Compound  Space group  System  Method  Result  measured
cristobalite-type boron phosphate  I-4, #82  -  HSE06  calculated bandgap 9.59 eV  -
ZnMn2S4  Fd-3m, #227  -  r2SCAN  magnetic moment per atom 1.14 μB/atom  -
Janus SnSeS(0001) slab  P3m1, #156  -  r2SCAN+rVV10  surface formation energy 0.15 J/m^2  -
Cr5Al2C3  R-3m, #166  -  r2SCAN  maximum on-site magnetic moment 1.64 μB; μ_0M_s 0.00 T; magnitude of the spin polarisation P at the Fermi energy 0.00 %; energy gain of the FM state over the most stable alternative spin configuration -63 meV per magnetic atom  -
As2TeSe2  C2/m  (40-1) surface  r2SCAN  surface formation energy 0.11 J/m^2  -
Nb5Sb4  I4/m  -  r2SCAN  G 51 GPa; Young's modulus E 131 GPa  -
FeIrO4  Cmmm, #65  -  r2SCAN  B0 217 GPa  -
alpha-tin monosulfide  Pnma, #62  -  AFQMC on cohesion (with the RPA's size correction)  E_coh (AFQMC) 3.768 eV atom⁻¹; ratio of the correlation contribution to the total cohesive energy 54 %  cohesive energy 682 kJ/mol, or 3.53 eV per atom (heats of formation)
Ag2SiS3  Cmc21  -  TASK  excess of the minimum direct energy gap over Eg (DFT, TASK functional) 0.40 eV  -
MnP-type rhodium germanide(101) slab  -  -  r2SCAN  work function 4.86 eV  -
Ra3SrN2F2  Cm  -  HSE06  calculated bandgap 1.79 eV  -
MnFeGe2  P21  -  r2SCAN  volume 13.7 Å³/atom  -
C6H2N2TeBr2  P21/c  -  r2SCAN  magnetic moment per atom 0.00 μB/atom  -
TiGe(110) slab  Pnma, #62  -  PBEsol  work function 4.08 eV  -
Zr3S4  Cmmm, #65  -  r2SCAN  volume 19.7 Å³/atom  -
RbLiO  Pnma, #62  -  HSE06  calculated minimum vertical gap between the valence and conduction bands 3.90 eV  -